At the LDA level, Na2PtC2 (space group P-3m1) shows a calculated smallest direct gap of 0.305 eV.